Computed values

Si–Br cleavage reaction of SiH₃-Br with OH⁻ in water, adduct-free direct pathway, 1 M etchant, 3 added explicit waters
functional: LC-ωPBE-D3(BJ)/SMD//B3LYP-D4
remark: this method missed its lab check; no saddle was found, so a constrained structure stands in for it; in ωB97M-V/SMD it lies below a neighboring minimum, so is no barrier from that side
free energy of activation (ΔG‡) measured from the separate reactants for Si-Br bond rupture accompanied by Si-O bond formation and hydrogen transfer at 25 °C: 31.0 kJ mol⁻¹

acid-promoted hydrolysis of the Sn–N linkage in Sn(OH)₃-NHSn(OH)₃, a molecular model of surface-oxidised tin nitride, by H₃O⁺ in the aqueous phase, 3 extra explicit H2O, [etchant] = 1 M, hydrolysis pathway
functional: ωB97M-V/C-PCM//B3LYP-D4
remark: this method missed its lab check; no saddle was found, so a constrained structure stands in for it; includes the metal's uptake of water; the metal may hold too few waters; forms with a further bridge, which can be much lower, were left out
ΔGTS relative to the free reactants for Sn–N bond scission at 25 °C: -46.1 kJ mol⁻¹